Computed values

HSE gives BiGeSbO6 in P312 a calculated band gap of 3.79 eV.

HSE gives Ag3BeTeI3 in R3m, rhombohedral a calculated band gap of 2.47 eV.